When Fe2NaOF5 in Imm2 is calculated with r²SCAN+U, the largest altermagnetic band splitting is 0.44 eV and the energy of the lowest non-altermagnetic order relative to the lowest altermagnetic order is 36.8 meV per magnetic atom.
When CuZnO3H3Cl in P2_1/m is calculated with r²SCAN+rVV10, the largest altermagnetic band splitting is 0.13 eV, the average AM spin splitting is 0.021 eV and the energy of the lowest non-altermagnetic order relative to the lowest altermagnetic order is -0.1 meV per magnetic atom.